Simulation summary

An Y-on-Zr substitution adjacent to an interstitial H atom in monoclinic zirconia (charge +1, spin 1/2, about C1 symmetry, nucleus: Zr with 7 O at 2.06 to 2.31 Å, 2.13 Å from the atom with the most spin) was studied in r²SCAN on HSE06 geometries (remark: a lower, rearranged state exists), where its net spin on the atom (in its Voronoi cell) equals -0.007 electrons.